Calculated properties

r2SCAN+rVV10 run on monoclinic AgGaP2S6 (space group P2/c, monoclinic) finished: formation energy per atom = -0.40 eV atom⁻¹
PBE+U run on trigonal BaNi2PtO6 (space group P312, trigonal) finished: formation energy per atom = -1.41 eV atom⁻¹
r2SCAN run on cubic Ti3WC4 (space group Pm-3m, cubic) finished: formation energy per atom = -0.78 eV atom⁻¹
HSE06 run on orthorhombic LuO(OH) (lutetium oxyhydroxide) (space group Pnma, orthorhombic) finished: formation energy per atom = -2.71 eV atom⁻¹
rev-vdW-DF2 run on trigonal GeAs4Te7 (space group P3m1, trigonal) finished: formation energy per atom = -0.02 eV atom⁻¹
r2SCAN run on K2CrO2 (space group Immm) finished: formation energy per atom = -1.56 eV atom⁻¹
r2SCAN+U+rVV10 run on triclinic Ca2Mn(PO4)2·2H2O (space group P-1, triclinic) finished: formation energy per atom = -2.39 eV atom⁻¹
r2SCANh run on rhombohedral KYS2 (space group R-3m, rhombohedral) finished: formation energy per atom = -2.22 eV atom⁻¹